First-principles data

* SnSrS$_2$ in P4/mmm: PET-OMAD-S (machine-learned potential) bulk elastic modulus 52 GPa
* InCuY in P6$_3$/mmc: r2SCAN atomic volume 21.5 Å^3/atom
* Sc$_3$As$_2$ in R-3m: PET-OMAD-S (machine-learned potential) bulk elastic modulus 66 GPa
* FeMn$_2$Mo$_3$W$_3$Nb$_3$ in Imm2: HSE06 (remark: doubtful) atomic volume 15.7 Å^3/atom
* MgGe2S2Se in Immm: HSE06 ρ 4.332 g/cm3, mean nearest-neighbour (NN) spacing 2.682 Å, cell parameter a 3.846 Å, cell parameter along the b axis 5.416 Å, c-axis lattice parameter 11.51 Å, average Ge-site bond length (6 nearest neighbors) 2.736 Å
* HfNbRuZn in I4/mmm: PET-OMAD-S (machine-learned potential) atomic volume 16.3 Å^3/atom
* Mg2CoSn in P63/mmc, -2% uniaxial strain along [11-20]: HSE06 lowest optical-branch frequency at the BZ center (negative for an imaginary mode) 84.84 1/cm
* MgK$_2$H$_3$F in Immm, under an applied pressure of 6 GPa: HSE06+BSE lowest direct exciton binding energy 0.781 eV, photon energy of the first optically allowed exciton resonance 4.569 eV, n$_{BSE}$(589 nm) 1.880
* In$_2$MgBa in Fm-3m: HSE06 theoretical band gap 0.00 eV
* InBi$_3$Se$_6$ in R3m: GFN1-xTB (tight binding) lowest optical-branch frequency at the BZ center (negative for an imaginary mode) 12.60 1/cm
* Ca$_2$SrF$_6$ in P-31m, -0.8% equibiaxial strain in (0001): PET-OMat-S (machine-learned potential) E$_{strain}$ 0.506 meV per atom, average in-plane normal stress (+ tensile, − compressive) -0.577 GPa
* Sn2S3Te in C2/m: r²SCAN+D3(BJ) mean interatomic distance between tellurium and its 3 nearest neighbouring atoms 2.878 Å